DFT results

r2SCAN+SOC predicts that orthorhombic Ti4Si3Pt in Cmmm has a DOS near EF (about ±0.2 eV) of 0.570 states/eV per atom. HSEsol gives orthorhombic Cu3Zn in Pmm2 a DOS near EF (about ±0.2 eV) of 0.230 states/eV per atom and a mean magnitude of the group velocity on the Fermi surface of 10.90 10⁵ m/s. WC predicts that Ni3B in R-3c (on the lattice of Ni3C) has a DOS near EF (about ±0.2 eV) of 0.456 states/eV per atom. HSEsol gives Al2BiSbTe4 in P2/m a DOS near EF (about ±0.2 eV) of 0.350 states/eV per atom. DFT-PBEsol predicts that LaY2In3 in P4/mmm has a DOS near EF (about ±0.2 eV) of 0.543 states/eV per atom, a G_VRH of 25.65 GPa, a Young's modulus E in the Hill approximation of 67.43 GPa, an elastic constant C11 of 71.61 GPa, an elastic constant C12 of 54.70 GPa and an elastic constant C13 of 53.78 GPa. DFT-PBEsol predicts that tetragonal CaCd4Zn2 in I4/mmm has a DOS near EF (about ±0.2 eV) of 0.291 states/eV per atom. DFT-PBEsol gives tetragonal Hf4PtCo in P4/mmm a DOS near EF (about ±0.2 eV) of 0.750 states/eV per atom, a spin polarisation near the Fermi level of -12.93 %, a G_VRH of 58.89 GPa, a Young's modulus E in the Hill approximation of 156.6 GPa, an elastic constant C11 of 243.1 GPa and an elastic constant C12 of 105.9 GPa. DFT (LDA) gives hexagonal Ca3Al4Sn2 in P-62m (remark: doubtful) a DOS near EF (about ±0.2 eV) of 0.330 states/eV per atom. HSE12s gives orthorhombic Zr2Zn3Si in Pmm2 (cell parameters taken from Zr2Zn3Ga) a DOS near EF (about ±0.2 eV) of 0.412 states/eV per atom. DFT-HSE06 gives tetragonal Ca4CoCuAg2N2 in I4/mmm (cell parameters taken from Sr4CoCuAg2N2) a DOS near EF (about ±0.2 eV) of 0.387 states/eV per atom, a spin polarisation near the Fermi level of -22.03 % and a highest spin moment of any atom of 1.873 μB. N12 predicts that PtAu3 in C2/m has a DOS near EF (about ±0.2 eV) of 0.386 states/eV per atom and a mean magnitude of the group velocity on the Fermi surface of 7.922 10⁵ m/s. r2SCAN+SOC gives orthorhombic VW3CN3 in Pmm2 a DOS near EF (about ±0.2 eV) of 0.401 states/eV per atom.